Computed values

When HfTiCu (space group I4mm, no. 107) is calculated with r2SCAN, the density of states N(E) averaged over approximately EF ± 0.2 eV is 0.514 states/eV per atom and the mean Fermi velocity ⟨vF⟩ is 3.469 10⁵ m/s.

When the (110) surface plane of Ni4Si (space group I4/m, no. 87) (15.3 Å thick) is calculated with r2SCAN+rVV10, the density of states N(E) averaged over approximately EF ± 0.2 eV is 1.182 states/eV per atom.

When Hf2Sn (space group I4/mcm, no. 140) is calculated with r2SCAN (remark: doubtful), the density of states N(E) averaged over approximately EF ± 0.2 eV is 0.309 states/eV per atom.

When the (110) surface plane of HfPdCuGa (space group F-43m, no. 216) (8.8 Å thick) is calculated with PBEsol, the density of states N(E) averaged over approximately EF ± 0.2 eV is 0.631 states/eV per atom.

When AlB2-type titanium diboride (space group P6/mmm, no. 191) is calculated with HSE06, the density of states N(E) averaged over approximately EF ± 0.2 eV is 0.116 states/eV per atom.

We ran r2SCAN on the (0001) surface plane of Mg2RuIn (space group P6_3/mmc, no. 194) (16.7 Å thick) and found that its density of states N(E) averaged over approximately EF ± 0.2 eV is 0.557 states/eV per atom.

We ran HSE06 on the (10-10) surface plane of ZrV2 (space group P6_3/mmc, no. 194) (4.5 Å thick) and found that its density of states N(E) averaged over approximately EF ± 0.2 eV is 0.835 states/eV per atom.

When the (001) surface plane of Y3Se2S2 (space group C2/m, no. 12) (13.6 Å thick) is calculated with BEEF-vdW, the density of states N(E) averaged over approximately EF ± 0.2 eV is 0.280 states/eV per atom.

When the (001) surface of NbSn (space group Cmcm) (17.7 Å film) is calculated with r2SCAN, the density of states N(E) averaged over approximately EF ± 0.2 eV is 0.496 states/eV per atom.

We ran r2SCAN on Zr2PbC (space group P6_3/mmc, no. 194) and found that its density of states N(E) averaged over approximately EF ± 0.2 eV is 0.396 states/eV per atom.

We ran PBEsol on the (110) surface plane of HfTiMnRh (space group P4mm, no. 99) (6.5 Å thick) and found that its density of states N(E) averaged over approximately EF ± 0.2 eV is 0.999 states/eV per atom, its spin polarization near the Fermi level is -45.34 % and its maximum spin magnetic moment on a single atom is 1.916 μ_B.

We ran r2SCAN on the (11-20) surface plane of BaAu6Ge (space group R-3m, no. 166) (10.2 Å thick) and found that its density of states N(E) averaged over approximately EF ± 0.2 eV is 0.275 states/eV per atom.

We ran PBEsol on the (100) surface of Y2Cr2CSi2 (space group C2/m) (4.3 Å film) and found that its density of states N(E) averaged over approximately EF ± 0.2 eV is 0.826 states/eV per atom, its spin polarization near the Fermi level is 15.82 % and its maximum spin magnetic moment on a single atom is 2.197 μ_B.

When the (010) surface plane of SrPdNiGa5 (space group Imm2, no. 44) (14.2 Å thick) is calculated with LDA, the density of states N(E) averaged over approximately EF ± 0.2 eV is 0.420 states/eV per atom.

When the (110) surface plane of Y4AgZn (space group P4/mmm, no. 123) (7.5 Å thick) is calculated with r2SCAN+D3(BJ)-ATM, the density of states N(E) averaged over approximately EF ± 0.2 eV is 1.221 states/eV per atom.

When the (001) surface plane of MgHf5Ir6 (space group Immm, no. 71) (13.0 Å thick) is calculated with PBEsol (remark: doubtful), the density of states N(E) averaged over approximately EF ± 0.2 eV is 0.689 states/eV per atom.

When Mn3Co (space group Fm-3m, no. 225) is calculated with HSE06, the density of states N(E) averaged over approximately EF ± 0.2 eV is 0.604 states/eV per atom, the spin polarization near the Fermi level is -64.85 % and the maximum spin magnetic moment on a single atom is 4.034 μ_B.

When the (10-10) surface plane of ZrNiGa (space group P-62m, no. 189) (17.7 Å thick) is calculated with HSE06, the density of states N(E) averaged over approximately EF ± 0.2 eV is 0.375 states/eV per atom.

We ran HSE06 on the (110) surface plane of orthorhombic iridium monosilicide (7.0 Å thick) and found that its density of states N(E) averaged over approximately EF ± 0.2 eV is 0.302 states/eV per atom.

We ran PBEsol on Ti5Mn4Cu (space group P4/mmm) and found that its density of states N(E) averaged over approximately EF ± 0.2 eV is 0.981 states/eV per atom, its spin polarization near the Fermi level is -20.61 %, its polycrystalline shear modulus in the Voigt-Reuss-Hill approximation is 49.58 GPa, its E_VRH is 135.9 GPa, its second-order elastic constant C11 is 308.6 GPa and its second-order elastic constant C12 is 110.5 GPa.

When the (100) surface plane of AuCu (space group I4_1/amd, no. 141) (11.3 Å thick) is calculated with r2SCAN (remark: doubtful), the density of states N(E) averaged over approximately EF ± 0.2 eV is 0.327 states/eV per atom.

When a (10-10) film of YZn2Ga (about 7 Å thick (on the ordered crystal's own axes)) is calculated with PBEsol+U+SOC (remark: doubtful), the density of states N(E) averaged over approximately EF ± 0.2 eV is 0.503 states/eV per atom.

We ran PBEsol on the (10-10) surface of ScNi2Sb (space group P63/mmc) (10.9 Å film) and found that its density of states N(E) averaged over approximately EF ± 0.2 eV is 0.666 states/eV per atom.

We ran r2SCAN+SOC on the (110) surface plane of TaTcIrAl (space group F-43m, no. 216) (10.9 Å thick) and found that its density of states N(E) averaged over approximately EF ± 0.2 eV is 0.440 states/eV per atom.